[Boltzmann equation in PET-OMat, on a structure that the potential relaxed and DFT didn't] nickel(II) aluminate (NiAl2O4) (space group Fd-3m), temperature: 300: mean LTC at 300 K (phonon Boltzmann equation, machine-learned force field) = 15.76 W/m-K, largest principal value of the lattice thermal conductivity tensor at 300 K (machine learning interatomic potential, phonon BTE) = 15.76 W/m-K, lattice thermal conductivity along the least conductive direction at 300 K (BTE, machine-learned potential) = 15.76 W/m-K, ratio of largest to smallest principal lattice thermal conductivity at 300 K from the phonon Boltzmann equation with a machine-learnt potential = 1.00, directionally averaged lattice thermal conductivity κL of the isotopically pure crystal at 300 K from the phonon BTE with an ML potential = 16.21 W/m-K, average phonon linewidth-to-frequency ratio at 300 K from the Boltzmann transport equation with a machine-learned interatomic potential = 1.10 %
[Boltzmann equation in PET-MAD, on a structure that the potential relaxed and DFT didn't] AgAuSb2Te2 (space group Cc), temperature: 300: mean LTC at 300 K (phonon Boltzmann equation, machine-learned force field) = 0.98 W/m-K, largest principal value of the lattice thermal conductivity tensor at 300 K (machine learning interatomic potential, phonon BTE) = 1.30 W/m-K, lattice thermal conductivity along the least conductive direction at 300 K (BTE, machine-learned potential) = 0.54 W/m-K, ratio of largest to smallest principal lattice thermal conductivity at 300 K from the phonon Boltzmann equation with a machine-learnt potential = 2.41, directionally averaged lattice thermal conductivity κL of the isotopically pure crystal at 300 K from the phonon BTE with an ML potential = 0.98 W/m-K, average phonon linewidth-to-frequency ratio at 300 K from the Boltzmann transport equation with a machine-learned interatomic potential = 2.26 %
[Boltzmann equation in PET-OMat, on a structure that the potential relaxed and DFT didn't] Cs2Ni2W3O12 (space group P213), temperature: 300 (remark: without scattering by spins): mean LTC at 300 K (phonon Boltzmann equation, machine-learned force field) = 0.70 W/m-K, largest principal value of the lattice thermal conductivity tensor at 300 K (machine learning interatomic potential, phonon BTE) = 0.70 W/m-K, lattice thermal conductivity along the least conductive direction at 300 K (BTE, machine-learned potential) = 0.70 W/m-K, ratio of largest to smallest principal lattice thermal conductivity at 300 K from the phonon Boltzmann equation with a machine-learnt potential = 1.00, directionally averaged lattice thermal conductivity κL of the isotopically pure crystal at 300 K from the phonon BTE with an ML potential = 0.70 W/m-K, a-axis lattice thermal conductivity at 300 K (BTE, machine-learned potential) = 0.70 W/m-K
[Boltzmann equation in PET-MAD, on a structure that the potential relaxed and DFT didn't] ordered Ga0.25Al0.75Sb (space group I-42m), temperature: 300: mean LTC at 300 K (phonon Boltzmann equation, machine-learned force field) = 33.19 W/m-K, largest principal value of the lattice thermal conductivity tensor at 300 K (machine learning interatomic potential, phonon BTE) = 33.35 W/m-K, lattice thermal conductivity along the least conductive direction at 300 K (BTE, machine-learned potential) = 32.89 W/m-K, ratio of largest to smallest principal lattice thermal conductivity at 300 K from the phonon Boltzmann equation with a machine-learnt potential = 1.01, directionally averaged lattice thermal conductivity κL of the isotopically pure crystal at 300 K from the phonon BTE with an ML potential = 33.75 W/m-K, average phonon linewidth-to-frequency ratio at 300 K from the Boltzmann transport equation with a machine-learned interatomic potential = 0.47 %
[Boltzmann equation in PET-OMat, on a structure that the potential relaxed and DFT didn't] ScAl2V8B11O33 (space group P321), temperature: 300: mean LTC at 300 K (phonon Boltzmann equation, machine-learned force field) = 13.27 W/m-K, directionally averaged lattice thermal conductivity κL of the isotopically pure crystal at 300 K from the phonon BTE with an ML potential = 13.40 W/m-K, average phonon linewidth-to-frequency ratio at 300 K from the Boltzmann transport equation with a machine-learned interatomic potential = 0.82 %, relative coherence contribution to the lattice thermal conductivity at 300 K (BTE, machine-learned potential) = 7.05 %, 4ph share of the total scattering rate of heat-carrying phonons at 300 K (phonon BTE with an ML potential) = 3.4 %, phonon mean free path at which the normalized cumulative κL reaches 0.5 (BTE with an MLFF, T = 300 K) = 37.5 nm
[Boltzmann equation in PET-OMat, on a structure that the potential relaxed and DFT didn't] NiB4O7 (space group Cmcm), temperature: 300: mean LTC at 300 K (phonon Boltzmann equation, machine-learned force field) = 26.35 W/m-K, largest principal value of the lattice thermal conductivity tensor at 300 K (machine learning interatomic potential, phonon BTE) = 27.34 W/m-K, lattice thermal conductivity along the least conductive direction at 300 K (BTE, machine-learned potential) = 25.59 W/m-K, ratio of largest to smallest principal lattice thermal conductivity at 300 K from the phonon Boltzmann equation with a machine-learnt potential = 1.07, directionally averaged lattice thermal conductivity κL of the isotopically pure crystal at 300 K from the phonon BTE with an ML potential = 27.17 W/m-K, average phonon linewidth-to-frequency ratio at 300 K from the Boltzmann transport equation with a machine-learned interatomic potential = 0.73 %
[Boltzmann equation in PET-MAD, on a structure that the potential relaxed and DFT didn't] boric oxide (B2O3) (space group P3121), temperature: 300: mean LTC at 300 K (phonon Boltzmann equation, machine-learned force field) = 8.16 W/m-K, largest principal value of the lattice thermal conductivity tensor at 300 K (machine learning interatomic potential, phonon BTE) = 9.74 W/m-K, lattice thermal conductivity along the least conductive direction at 300 K (BTE, machine-learned potential) = 5.00 W/m-K, ratio of largest to smallest principal lattice thermal conductivity at 300 K from the phonon Boltzmann equation with a machine-learnt potential = 1.95, directionally averaged lattice thermal conductivity κL of the isotopically pure crystal at 300 K from the phonon BTE with an ML potential = 8.52 W/m-K, average phonon linewidth-to-frequency ratio at 300 K from the Boltzmann transport equation with a machine-learned interatomic potential = 1.24 %; vs observed: B2O3 (amorphous): thermal conductivity = 0.58 W/(m K) (300 K)
[Boltzmann equation in PET-MAD, on a structure that the potential relaxed and DFT didn't] Pb3LaP3Se3S9 (space group R3c), temperature: 300: mean LTC at 300 K (phonon Boltzmann equation, machine-learned force field) = 0.45 W/m-K, largest principal value of the lattice thermal conductivity tensor at 300 K (machine learning interatomic potential, phonon BTE) = 0.49 W/m-K, lattice thermal conductivity along the least conductive direction at 300 K (BTE, machine-learned potential) = 0.43 W/m-K, ratio of largest to smallest principal lattice thermal conductivity at 300 K from the phonon Boltzmann equation with a machine-learnt potential = 1.15, directionally averaged lattice thermal conductivity κL of the isotopically pure crystal at 300 K from the phonon BTE with an ML potential = 0.45 W/m-K, average phonon linewidth-to-frequency ratio at 300 K from the Boltzmann transport equation with a machine-learned interatomic potential = 4.20 %